Calculations on Hf3AsPS3 [P-6, No. 174] with GGA-PBE (remark: doubtful: it includes the strain energy of another functional's geometry) yield an excess enthalpy over a mechanical mixture of P-62m Hf3As2S3 and P-62m Hf3P2S3 of -1.659 meV atom⁻¹.